{"compound": "Ge₂S₃Se", "space_group": "Pmc2₁", "method": "GGA-PBEsol", "formation energy [eV/atom]": -0.1}
{"compound": "CdCu₂S₃SeSi", "space_group": "Cm", "method": "GGA-PBEsol", "hole mass (harmonic mean over directions) [m_e]": 0.410, "shear modulus (Hill average) [GPa]": 28.84, "Young's modulus (Hill average) [GPa]": 77.34, "Poisson's ratio (Hill average)": 0.341, "longitudinal speed of sound in a polycrystal [km/s]": 5.038}
{"compound": "Cu₃FeHf₄", "space_group": "Pmmm", "system": "under biaxial strain of +0.8% in the (001) plane", "method": "r2SCAN meta-GGA", "remark": "doubtful: a missing or small moment may come from starting with too little spin, or none", "density of states within about 0.2 eV of the Fermi level [states/eV per atom]": 0.938}
{"compound": "Cd2Gd", "space_group": "Fd-3m", "method": "rSCAN", "remark": "doubtful: it includes the strain energy of another functional's geometry", "formation energy [eV/atom]": -0.3}
{"compound": "BaBi₂Mg", "space_group": "I4/mmm", "method": "PBEsol+SOC", "calculated band gap [eV]": 0.0}
{"compound": "anti-CdI2-type dititanium oxide", "system": "uniaxially strained by -3% along [11̄00]", "method": "MS0", "calculated band gap [eV]": 0.0}
{"compound": "IrPd₂", "space_group": "I4/mmm", "system": "under 4 GPa", "method": "GGA-PBEsol", "calculated band gap [eV]": 0.0}
{"compound": "C₁₆H₄F₆As₂S₂", "space_group": "P1̄", "method": "DFT-LDA", "remark": "doubtful: it includes the strain energy of another functional's geometry", "formation energy [eV/atom]": -0.3}
{"compound": "Cd₃MgS₂Te₂", "space_group": "Pmm2", "system": "under biaxial strain of +0.8% in the (100) plane", "method": "r2SCAN meta-GGA", "electron effective mass [m_e]": 0.14}
{"compound": "CaCl₄Sn", "space_group": "C2/m", "method": "rev-vdW-DF2", "bulk modulus [GPa]": 18}
{"compound": "SSe₄Sn₅", "space_group": "I4/m", "method": "GGA-PBEsol", "formation energy [eV/atom]": -0.4}
{"compound": "Ca₂O₈Ru₃", "space_group": "C2/m", "method": "MACE-MPA-0 (machine-learned potential)", "bulk modulus [GPa]": 116}